PBEsol on HSE06 geometries gives a Ta-on-Zr substitution complexed with a Cl-on-O substitution (Ta_Zr–Cl_O) in m-ZrO2 (charge +1, spin 1/2, on the O site with 3 Zr at a mean 2.09 Å, about C1 symmetry, nucleus: Zr with 7 O at 2.04 to 2.25 Å, 3.34 Å from the atom with the most spin) (remark: hardly checked against measurements for such a metal; the isotropic part is numerically unsure by about 3 MHz; the isotropic part lacks core polarization) a ⁹¹Zr Fermi contact term A_iso of -12.2 MHz.